Compound, Space group, Functional, Principal component of the electric field gradient at the platinum site [×10²¹ V/m²], Pt quadrupolar asymmetry parameter η_Q
Mg2PdPt, "I4/mmm, #139", r2SCAN, 12.7, 0.00